DFT results

Sn3HfF10 [Pmmm] by SevenNet-0 (machine-learned potential) → atomic volume 14 Å³/atom